Q: What does HISS give for Mg4IrAuSn2 [P-6m2]?
A: The calculated band gap Eg is 0.0 eV.